{"formula": "indium gallium sulfide (InGaS₃)", "sg": "Cc", "xc": "TPSS", "median energy of the optical transitions [eV]": 5.705}
{"formula": "BaO2", "sg": "Pnma", "xc": "r2SCAN", "median energy of the optical transitions [eV]": 9.736}
{"formula": "ruthenium osmium phosphide (RuOs₂P₁₂)", "sg": "P-1", "xc": "HSE06", "median energy of the optical transitions [eV]": 5.128}
{"formula": "cadmium tantalum niobium oxide (Cd₂TaNbO₇)", "sg": "Cm", "xc": "HSE06+BSE", "median energy of the optical transitions [eV]": 7.607}
{"formula": "Na₂Te₂AsPO₁₀", "sg": "P1", "xc": "r2SCAN", "median energy of the optical transitions [eV]": 8.586, "energy of mixing from NaTePO5 and NaTeAsO5 in the P-1 structure [meV/atom]": 4.213}
{"formula": "ordered PbSnSe₀.₅TeS₀.₅", "sg": "Pm", "xc": "PBEsol", "median energy of the optical transitions [eV]": 1.773, "energy of mixing from Pb2Sn2SeTe3 and Pb2Sn2SeS3 in the R3m structure [meV/atom]": 25.10}
{"formula": "barium palladium oxide (Ba₃PdO₄)", "sg": "I4/mmm", "xc": "mBJ", "median energy of the optical transitions [eV]": 7.407}
{"formula": "α-PbO2-type GeO₂", "xc": "LAK", "median energy of the optical transitions [eV]": 11.95}
{"formula": "Ba2RaAl3Si3H3", "sg": "R3", "xc": "SCAN0", "median energy of the optical transitions [eV]": 4.309}
{"formula": "cesium rubidium gold antimonide (CsRb₂Au₃Sb₂)", "sg": "C2/m", "xc": "HSE06", "median energy of the optical transitions [eV]": 3.391}
{"formula": "BeGeP₂", "sg": "Fdd2", "xc": "r2SCAN", "median energy of the optical transitions [eV]": 5.009}
{"formula": "AlB₃N₂P₂", "sg": "Cm", "xc": "rev-vdW-DF2", "median energy of the optical transitions [eV]": 5.609}
{"formula": "Ba4ZnCdAs2Sb2", "sg": "Cm", "xc": "M06-HF", "median energy of the optical transitions [eV]": 7.655}
{"formula": "ordered Mg₀.₅Zn₀.₅HfN₂", "sg": "C2", "xc": "PBEsol", "remark": "doubtful: it relaxed to a cell whose proportions differ from the given one's by over 8%", "median energy of the optical transitions [eV]": 6.029, "energy of mixing from ZnHfN2 and MgHfN2 in the I-42d structure [meV/atom]": 1.496}
{"formula": "zinc telluride (ZnTe)", "sg": "C222", "xc": "HSE06", "median energy of the optical transitions [eV]": 4.249}
{"formula": "strontium lanthanum copper sulfide (SrLaCuS₃)", "sg": "Cmcm", "xc": "r2SCAN", "median energy of the optical transitions [eV]": 6.011}